DFT results

Q: What does r2SCAN give for the (21-33)-twin boundary in WC-prototype MoP (remark: not checked against measurements)?
A: The work of separation to the crystal's plain, relaxed faces is 2.75 J/m² and the work of cleaving the perfect crystal on the boundary's planes is 4.33 J/m².

Q: What does r2SCAN give for the Σ61 (11 1 0)[001] symmetric tilt grain boundary in bcc Ta (remark: not checked against measurements)?
A: The work of separation to the crystal's plain, relaxed faces is 4.55 J/m² and the work of cleaving the perfect crystal on the boundary's planes is 5.49 J/m².

Q: What does r2SCAN give for the Σ13 (0001) twist grain boundary in hcp Ru (remark: not checked against measurements)?
A: The work of separation to the crystal's plain, relaxed faces is 4.54 J/m² and the work of cleaving the perfect crystal on the boundary's planes is 5.69 J/m².

Q: What does r2SCAN give for the Σ59 (7-13)[11-2] symmetric tilt grain boundary in diamond-cubic Ge (remark: not checked against measurements)?
A: The work of separation to the crystal's plain, relaxed faces is 1.72 J/m² and the work of cleaving the perfect crystal on the boundary's planes is 2.36 J/m².

Q: What does r2SCAN give for the Σ57 (445)[1-10] symmetric tilt grain boundary in fcc Al (remark: not checked against measurements)?
A: The work of separation to the crystal's plain, relaxed faces is 1.50 J/m² and the work of cleaving the perfect crystal on the boundary's planes is 1.96 J/m².

Q: What does r2SCAN give for the Σ27 (552)[1-10] symmetric tilt grain boundary in bcc W (remark: not checked against measurements)?
A: The work of separation to the crystal's plain, relaxed faces is 4.82 J/m² and the work of cleaving the perfect crystal on the boundary's planes is 7.70 J/m².